Computed values

an isolated pair of neutral Sc and Y atoms, lowest electronic state found, head-on collision, by centre-of-mass energy / scalar-relativistic r2SCAN (remark: not checked against measurements) / distance of closest approach at 1000 eV: 0.565 Å / distance of closest approach at 3000 eV: 0.3879 Å
isolated neutral B–Ni atom pair, lowest-energy state found, zero impact parameter, as a function of c.m. collision energy / scalar-relativistic PBE0 (remark: not checked against measurements) / distance of closest approach at 1 eV: 1.244 Å / distance of closest approach at 3 eV: 1.180 Å / distance of closest approach at 10 eV: 1.044 Å / distance of closest approach at 30 eV: 0.873 Å / distance of closest approach at 100 eV: 0.677 Å / distance of closest approach at 300 eV: 0.501 Å
isolated neutral Ba–Pb atom pair, lowest-energy state found, zero impact parameter, as a function of c.m. collision energy / scalar-relativistic CCSD(T) (remark: not checked against measurements) / distance of closest approach at 300 eV: 1.064 Å / distance of closest approach at 3000 eV: 0.583 Å
isolated neutral F–Ti atom pair, lowest-energy state found, zero impact parameter, as a function of c.m. collision energy / scalar-relativistic Hartree-Fock (remark: not checked against measurements) / distance of closest approach at 1000 eV: 0.3807 Å / distance of closest approach at 3000 eV: 0.234 Å
an isolated pair of neutral Cr and Br atoms, lowest electronic state found, head-on collision, by centre-of-mass energy / scalar-relativistic PBE0 (remark: not checked against measurements) / distance of closest approach at 1000 eV: 0.555 Å / distance of closest approach at 3000 eV: 0.387 Å
isolated neutral Rb–Ir atom pair, lowest-energy state found, zero impact parameter, as a function of c.m. collision energy / scalar-relativistic MP2 (remark: not checked against measurements) / distance of closest approach at 300 eV: 0.944 Å / distance of closest approach at 1000 eV: 0.702 Å / distance of closest approach at 3000 eV: 0.515 Å
isolated neutral Cr–Sb atom pair, lowest-energy state found, zero impact parameter, as a function of c.m. collision energy / scalar-relativistic ωB97M-V (remark: not checked against measurements) / distance of closest approach at 1 eV: 1.989 Å / distance of closest approach at 3 eV: 1.872 Å / distance of closest approach at 10 eV: 1.661 Å / distance of closest approach at 30 eV: 1.413 Å / distance of closest approach at 100 eV: 1.125 Å / distance of closest approach at 300 eV: 0.858 Å
an isolated pair of neutral Tc and Rh atoms, lowest electronic state found, head-on collision, by centre-of-mass energy / scalar-relativistic PBE0 (remark: not checked against measurements) / distance of closest approach at 1 eV: 1.743 Å / distance of closest approach at 3 eV: 1.660 Å / distance of closest approach at 10 eV: 1.514 Å / distance of closest approach at 30 eV: 1.342 Å / distance of closest approach at 100 eV: 1.120 Å / distance of closest approach at 300 eV: 0.908 Å
isolated neutral Na–W atom pair, lowest-energy state found, zero impact parameter, as a function of c.m. collision energy / scalar-relativistic Hartree-Fock (remark: not checked against measurements; lacks spin-orbit coupling, which matters here) / distance of closest approach at 1 eV: 2.344 Å / distance of closest approach at 3 eV: 2.007 Å / distance of closest approach at 10 eV: 1.617 Å / distance of closest approach at 30 eV: 1.306 Å / distance of closest approach at 100 eV: 0.999 Å
isolated neutral Be–Ba atom pair, lowest-energy state found, zero impact parameter, as a function of c.m. collision energy / scalar-relativistic Hartree-Fock (remark: not checked against measurements) / distance of closest approach at 1 eV: 2.478 Å / distance of closest approach at 3 eV: 1.970 Å / distance of closest approach at 10 eV: 1.526 Å / distance of closest approach at 30 eV: 1.206 Å / distance of closest approach at 100 eV: 0.869 Å / distance of closest approach at 300 eV: 0.609 Å
an isolated pair of neutral Ru and Lu atoms, lowest electronic state found, head-on collision, by centre-of-mass energy / scalar-relativistic MP2 (remark: not checked against measurements; less sure, as one determinant describes the pair poorly; far from CCSD(T), as second order isn't enough) / distance of closest approach at 1 eV: 1.648 Å / distance of closest approach at 3 eV: 1.599 Å / distance of closest approach at 10 eV: 1.496 Å
an isolated pair of neutral Co and Te atoms, lowest electronic state found, head-on collision, by centre-of-mass energy / scalar-relativistic r2SCAN (remark: not checked against measurements; r2SCAN's free Co atom has a configuration that isn't the lowest in CCSD(T)) / distance of closest approach at 1 eV: 1.783 Å / distance of closest approach at 3 eV: 1.711 Å / distance of closest approach at 10 eV: 1.561 Å / distance of closest approach at 30 eV: 1.359 Å / distance of closest approach at 100 eV: 1.097 Å